Computed values

formula, space group, case, method, remark, result
Ba₂GaTe₄, "P2₁/m, No. 11", "neutral vacant tellurium site (VTe) (site 3 of 3), 28-atom simulation cell", optB88-vdW, doubtful, density of states within about 0.4 eV of the Fermi energy 0.020 states/eV per atom
NbFeNiGa, "F4̄3m, No. 216", "neutral vacant gallium site (VGa), 32-atom simulation cell", DFT-r2SCAN, -, density of states within about 0.4 eV of the Fermi energy 0.570 states/eV per atom; spin polarization near the Fermi level 8.70 %; net μ_spin per cell 13.11 μ_B; maximum local spin moment 1.567 μ_B
PtAl5, I4/mcm, -, DFT-HSE06, -, density of states within about 0.4 eV of the Fermi energy 0.196 states/eV per atom
tetragonal yttrium disilicide, -, "hafnium dopant on an yttrium site (HfY), site fraction 1/10", DFT-PBEsol, -, density of states within about 0.4 eV of the Fermi energy 0.420 states/eV per atom
Ta3B4, Immm, "Mo substituting for Ta (12-fold site), 1 in 15", rev-vdW-DF2, -, density of states within about 0.4 eV of the Fermi energy 0.289 states/eV per atom
delta-Pd₂Al₃, -, -, mBEEF, -, density of states within about 0.4 eV of the Fermi energy 0.230 states/eV per atom
ScZrCoZn, "F4̄3m, No. 216", "tantalum dopant on a scandium site (TaSc), site fraction 1/8", DFT-PBEsol, -, density of states within about 0.4 eV of the Fermi energy 0.839 states/eV per atom; spin polarization near the Fermi level -0.10 %; net μ_spin per cell 0.954 μ_B; maximum local spin moment 0.355 μ_B
RhPd₃, "Pm3̄m, No. 221", "neutral rhodium antisite on the palladium site (RhPd), 32-atom simulation cell", BEEF-vdW, -, density of states within about 0.4 eV of the Fermi energy 1.805 states/eV per atom
Sc₃Zr, "Pmmn, No. 59", -, r²SCAN+rVV10, -, density of states within about 0.4 eV of the Fermi energy 1.458 states/eV per atom
Ta₂Mn₃Au, "P6₃/mmc, No. 194", -, DFT-PBEsol, -, density of states within about 0.4 eV of the Fermi energy 0.980 states/eV per atom
Pd₉Al₂Bi, "P4/mmm, No. 123", "tin dopant on a bismuth site (SnBi), site fraction 1/4", DFT-PBEsol, -, density of states within about 0.4 eV of the Fermi energy 0.567 states/eV per atom
ZrCoSi, "P2₁/m, No. 11", -, DFT-r2SCAN, "doubtful: the average over energy may be far from the value at the Fermi level itself, and can even change the other way", density of states within about 0.4 eV of the Fermi energy 0.645 states/eV per atom
Ti3Ga5, Pmmm, "Mn substituting for Ti (next to 8 Ga and 4 Ti), 1 in 12", DFT-PBEsol, -, density of states within about 0.4 eV of the Fermi energy 0.536 states/eV per atom; spin polarization near the Fermi level 4.82 %; net μ_spin per cell 2.148 μ_B; maximum local spin moment 2.757 μ_B
L12 TiIr3, Pm-3m, "Pt substituting for Ti, 1 in 8", optB88-vdW, -, density of states within about 0.4 eV of the Fermi energy 0.770 states/eV per atom
Fe₃CoPt₂Ni₂, "Pmmm, No. 47", -, DFT-r2SCAN, -, density of states within about 0.4 eV of the Fermi energy 0.574 states/eV per atom; spin polarization near the Fermi level -55.76 %; maximum local spin moment 3.209 μ_B
Pd₃Sb₂S₂, "I2₁3, No. 199", "neutral vacant sulfur site (VS), 28-atom simulation cell", DFT-HSE06, "doubtful: the cells may differ in a second way, such as a distortion that only some of them made, so their differences needn't come from the stated change", density of states within about 0.4 eV of the Fermi energy 0.255 states/eV per atom
MgZr4Cu, P4/mmm, -, HSEsol, -, density of states within about 0.4 eV of the Fermi energy 0.634 states/eV per atom
CaNiGa₆, "P4/mmm, No. 123", -, SG4, -, density of states within about 0.4 eV of the Fermi energy 0.278 states/eV per atom
Ni₅Si₃, "P6₃/mcm, No. 193", "neutral vacant nickel site (VNi) (5-fold site), 32-atom simulation cell", BEEF-vdW, "doubtful: the average over energy may be far from the value at the Fermi level itself, and can even change the other way", density of states within about 0.4 eV of the Fermi energy 0.379 states/eV per atom
Ag₈Ga, "I4/mmm, No. 139", -, r²SCAN+rVV10, -, density of states within about 0.4 eV of the Fermi energy 0.258 states/eV per atom
Ta₅W, "Cmmm, No. 65", "neutral vacant tungsten site (VW), 24-atom simulation cell", r²SCAN+SOC, -, density of states within about 0.4 eV of the Fermi energy 1.112 states/eV per atom
Zr₆B₂CS₃, "P1̄, No. 2", "bromine dopant on a sulfur site (BrS) (site 1 of 2), site fraction 1/9", DFT-r2SCAN, -, density of states within about 0.4 eV of the Fermi energy 0.315 states/eV per atom
Ti2Zn5Si, Pbam, -, rev-vdW-DF2, -, density of states within about 0.4 eV of the Fermi energy 0.385 states/eV per atom
Sc₈AsPS₄, "Amm2, No. 38", -, DFT-r2SCAN, -, density of states within about 0.4 eV of the Fermi energy 0.551 states/eV per atom